First-principles data

[PW91] In2GaAlS6 (space group No. 146), R3 ordering, 100% unlike pairs (remark: doubtful: it includes the strain energy of another functional's geometry): E − E(R3 order, 75% unlike pairs) = 0.070 meV per atom